DFT results

monoclinic Ge4MgO10Zn (C2) by PBEsol (remark: doubtful) → direction-averaged hole mass mh (harmonic mean) 2.646 m_0
monoclinic mercury zinc telluride (HgZn2Te3) (Cc) by r²SCAN → direction-averaged hole mass mh (harmonic mean) 0.162 m_0
rhombohedral magnesium lead selenide (MgPbSe2) (R3m) by r2SCAN+rVV10 → direction-averaged hole mass mh (harmonic mean) 0.393 m_0
trigonal AlGaO6Si2 (P31m) by PBEsol+D3 → direction-averaged hole mass mh (harmonic mean) 0.693 m_0